We ran transition-state theory on rev-vdW-DF2//r2SCAN+rVV10 on AsH3 adsorbed on dried a-SiO$_{2}$ substrate with strained Si exposed at the surface and free OH at 1.4 groups/nm² (1.45 nm² cell) (remark: not checked against measurements; one patch of a glass that a learned potential made; the slab has a lower form) and found that its E$_{a}$(molecular desorption, 250 °C) in the Arrhenius rate law is 0.23 eV, its common logarithm of k$_{des}$ in s⁻¹ for the molecularly adsorbed species leaving intact at 150 °C is 12.4 and its common logarithm of k$_{des}$ in s⁻¹ for the molecularly adsorbed species leaving intact at 250 °C is 12.9.